r2SCAN-D4//ωB97X-D3(BJ) predicts that the gas-phase dissociative electron attachment e⁻ + SiF3(NMe2) → SiF2(NMe2) + F⁻ (remark: not checked against measurements) has a thermochemical threshold at 0 K of 3.50 eV.
r2SCAN-D4/SMD//B3LYP-D4 gives the scission of the Si-N bond of Si(NHSiH3)2(OH)-NHSiH3 (a Si3N4 model cluster) by H2F3⁻ in aqueous solution (3 added explicit waters, c(etchant) = 1 mol/L, along the associative path) (remark: this method missed its lab check; ωB97M-V's Si-N barriers are far below those from measured etch rates) a ΔG‡ at 25 °C (maximum rise in G from the reactants or any prior minimum) of 35.8 kJ/mol and a log10 of the per-bond transition state theory rate in s⁻¹ at 25 °C in 1 M etchant of 6.5.
r2SCAN+rVV10 predicts that an O atom (in C8H19MoN2O; bonded to H and Mo; accepting an H bond from O) of the adsorbed product of the step O-Mo(NtBu)2(NMe2)* + H2O → O-Mo(NtBu)2(OH)* + HNMe2 (earlier: Mo(NtBu)2(NMe2)2 binds at O-H and loses NMe2 as HNMe2) on OH-terminated α-cristobalite SiO2(101) bearing 4.9 single Si–OH groups per square nanometer (surface coverage 0.61 nm⁻²) (remark: the product may have lower forms) has an oxygen–hydrogen bond length of 0.96 angstrom, an oxygen–molybdenum bond length of 1.95 angstrom, an acceptor···H separation in the H bond accepted from O–H of 1.76 angstrom and a vertical position with respect to the top non-H surface atom prior to adsorption of 1.4 angstrom.
DFT-r2SCAN gives interstitial H in non-crystalline In-Zn oxide of metal ratio In:Zn = 2:1 (sample #4, 168 atoms) (remark: a learned potential made the glass; not checked against measurements) an average energy across every O site relative to the most stable form found, +1 charge state of 0.98 eV and a standard deviation of the energy over all O sites, charge +1 of 0.42 eV.
DD-r2SCAN gives interstitial As in diamond cubic Si (Fd-3m) (in the lowest form on its migration path) (remark: the same calculation in r2SCAN missed its lab check) a ΔV_rel (q = -1, EF = EV) of 18.4 Å^3 and a relaxation volume in charge state -1 with the Fermi level at the conduction band minimum of 21.1 Å^3.
PW6B95-D3(BJ)//ωB97X-D3(BJ) predicts that the gas-phase reaction Al(CH3)2Cl + HCl → Al(CH3)Cl2 + CH4 (remark: the same calculation in ωB97M-V missed its lab check on activation energies) has a H(TS) − H(separated reactants) at 298 K on the singlet (S = 0) surface of 2.5 kJ/mol.
DFT-r2SCAN gives an O atom (bonded to 2 In and 1 Ga; 2.60 Å from the defect) at an O vacancy holding one H (charge +1; as H on metal; the missing O was bonded to 2 Ga and 1 Zn; nearest metals Ga at 1.8 Å, Zn at 2.0 Å, Ga at 2.8 Å, Zn at 3.2 Å and In at 3.3 Å) in amorphous InGaZnO4 (remark: such values missed their lab check; a learned potential made the glass) a C_Q(¹⁷O) of 5.18 MHz and an electric-field-gradient (EFG) asymmetry η of 0.45.
DFT-r2SCAN predicts that polar orthorhombic ZrO2 (space group Pca2_1) with 12.5% of the cations replaced by La and 6.25% of the anions replaced by F (stress-free, one Zr28La4O60F4 SQS, monodomain, 1 = long axis, 3 = polarization direction with fluorite as the nonpolar reference) (remark: not checked against measurements) has a piezoelectric coefficient e33 of -1.28 C/m2, a piezoelectric coefficient e31 of -1.93 C/m2, a piezoelectric coefficient e32 of -1.43 C/m2, a piezoelectric coefficient e15 of -0.30 C/m2 and a piezoelectric coefficient e24 of 0.60 C/m2.
r2SCAN ΔSCF predicts that a Zn atom (neighbours O at 1.93, 1.95, 1.98 and 2.06 Å; nearest metal Zn at 2.88 Å) in amorphous 5:1:3 indium-gallium-zinc oxide (melt-quench model no. 3, without defects) (remark: not checked against measurements; a learned potential made the glass) has a ΔBE(Zn 2p) relative to the Zn mean in the defect-free film of -0.06 eV.
r2SCAN+rVV10 gives the polar Pca2₁ phase of Hf0.5Zr0.5O2 with 18.8 cat.% Ti (stress-free, one Hf13Zr13Ti6O64 SQS, monodomain, 1 = long axis, 3 = polarization direction with fluorite as the nonpolar reference) a clamped-ion contribution to the piezoelectric constant e33 of 0.66 C/m2, an internal-strain contribution to the piezoelectric constant e33 of -3.36 C/m2 and a clamped-ion elastic constant C33 of 442 GPa.
PBEsol + non-self-consistent spin-orbit coupling on rescaled r2SCAN geometries gives a freestanding (010) thin film (t = 0.72 nm) of PtSi (Pnma) (4 atomic layers thick, [001] transport direction, T = 300 K) (remark: not checked against measurements) a Sharvin conductance per unit width of 3.46 G₀/nm, a ballistic conductance per unit area of 0.372 ×10¹⁵ S/m², a ballistic conductance per unit area relative to bulk of 0.956 and a σ/σ_bulk (same constant τ) of 0.491.
r2SCAN with a full core hole gives an O atom (neighbours Ga at 1.89 Å (which has 5 O), Zn at 1.99 Å (4 O), In at 2.13 Å (6 O), In at 2.48 Å (6 O)) in amorphous 1:3:6 indium-gallium-zinc oxide (pristine structure from quench run 4, 1 eV line broadening, absolute energy scale set by the measured peak of ZnO) (remark: such values missed their lab check; a learned potential made the glass) a leading-edge position of the O K-edge XAS at σ_abs = 0.25 Mb of 531.74 eV, an O K-edge XAS intensity-weighted average energy (IWAE, 528–548 eV) of 538.63 eV, a position of the 1st of 3 absorption peaks at the O K edge of 533.8 eV, a photon energy of O K-edge absorption peak 2 of 3 of 537.6 eV and a hν at O K-edge XAS peak 3 of 3 of 540.8 eV.
DFT-r2SCAN predicts that an O atom (bonded to 1 In and 2 Ga; 3.66 Å from the defect) at interstitial H (charge +1; as a hydroxyl; nearest metals In at 2.6 Å, In at 2.7 Å, Ga at 2.8 Å, In at 2.8 Å and Ga at 2.9 Å) in amorphous In-Ga mixed oxide with a molar In-to-Ga ratio of 1:1 (remark: such values missed their lab check; a learned potential made the glass) has a C_Q(¹⁷O) of 5.85 MHz and an electric-field-gradient (EFG) asymmetry η of 0.25.
HSE06-D3(BJ)//r2SCAN+rVV10 predicts that the etch reaction ZrF4(s) + 2 H2(g) → ZrH2F2(g) + 2 HF(g) of bulk ZrF4 crystal (C2/c) (remark: only r2SCAN+rVV10 has a lab check's verdict) has a net reaction energy per atom removed of 6.54 eV.
DFT-HSE06 gives tetragonal (P42/nmc) ZrO2 with Ti on 9.38% of the cation sites (stress-free, one quasi-random Zr29Ti3O64 cell) (remark: the same calculation in r2SCAN+rVV10 missed its lab check; the cell is held, and may deform if free) an orientationally averaged static dielectric constant, clamped cell of 51.3, a minimum principal value of the static relative permittivity tensor at fixed strain of 18.8, a middle eigenvalue of the static dielectric tensor at fixed strain of 64.7 and a maximum principal value of the clamped static dielectric tensor (constant strain) of 70.5.
r2SCAN+rVV10//rev-vdW-DF2 gives Cu(vtms) adsorbed on Al-terminated θ-CuAl2(001) (vtms: vinyltrimethylsilane, SiC5H12) (remark: the same calculation in rev-vdW-DF2 missed its lab check) a formation energy w.r.t. Cu(s) + CH4(g) + SiH4(g) + H2(g) of 2.53 eV.